Q: What does r2SCAN give for BaZrB$_2$O$_6$ (space group P2$_1$, monoclinic)?
A: The heat of formation is -3.09 eV per atom.

Task: estimate the r2SCAN result for V2Co5Si3 (space group I4/m).
Answer: heat of formation -0.45 eV per atom